Formula & Symmetry & Method & Volumetric mass density [g/cc] & Average nearest-neighbour interatomic distance [Å] & a [Å] & Lattice parameter c [Å] & Average of the 8 shortest interatomic distances from the Fe site [Å] \\
\hline
FePd4Mg5 & P4/mmm & r²SCAN & 6.376 & 2.733 & 3.033 & 17.08 & 2.801 \\